| crystal | system | method | total spin-up minus spin-down population of the B atoms [electrons] | total spin-up minus spin-down population of the C atoms [electrons] | total spin-up minus spin-down population of the N atoms [electrons] |
|---|---|---|---|---|---|
| hexagonal boron nitride | N vacancy next to a substitutional C impurity at the B site, experimental lattice parameters, charge state +1, S = 1/2, approximately C_2v symmetry | DD-PBE0 on HSE06 geometries | 0.35 | 0.58 | 0.07 |